DFT results

| Compound | System | Functional | Remark | Result |
|---|---|---|---|---|
| pristine GaAs(110) | etch step *GaCl + HCl(g) → *GaCl-Cl + H (on 1 As), where Cl is shared with Ga (HCl splitting its H-Cl bond; once the site has reacted with 1 HCl), periodic slab with a lateral area of 1.35 nm² | r²SCAN+rVV10 | the molecule first splits at other atoms; the saddle covers only a later part of the step; charges from the smooth valence density | total QTAIM charge of the gas-derived atoms at the transition state -0.84 e |
| fully dehydroxylated α-quartz SiO₂(0001) surface terminated by siloxane bridges | reaction AlMe3 → AlMe2* + Me* (dissociative adsorption), periodic cell with a 1.44 nm² cross section | r²SCAN+rVV10 | another bond may react more easily; may be largely strain; charges from the smooth valence density | total Bader charge of the atoms that came from the gas, with the products adsorbed 0.25 e |